According to ωB97M-V/SMD//B3LYP-D4, the reaction of S(O)2(OH)(OOH) with GeH2(OH)(GeH3) in water to give H2SO4 and GeH2(OH)(OGeH3) (un-ionized molecules at 1 M in pure water, without explicit solvation) (remark: checked against only a few measurements) has a ΔG of reaction (25 °C) of -392.9 kJ mol⁻¹ and an Eel(products) − Eel(reactants) of -396.8 kJ mol⁻¹. At the TASK on r2SCAN geometries level, α-Ga2O3 (R-3c) containing 2.6×10²¹ cm⁻³ substitutional Cl on O sites (4.17% site fraction) (neutral dopants arranged periodically, fixed undoped r2SCAN cell, without spin-orbit interaction) (remark: the same calculation in HSE06 missed its lab check) shows a c-axis electron conductivity mass of the pristine host under equivalent rigid-band n-type doping of 0.567 m_e and a conductivity effective mass perpendicular to c (pristine host, rigid-band model, same electron density) of 0.526 m_e.